DFT results

Within DFT-r2SCAN, Pb2Ge3C in No. 8 is found to have a shortest Pb–neighbor distance in the first coordination shell of 2.319 angstrom and a largest Pb–ligand distance in the first coordination shell of 2.405 angstrom.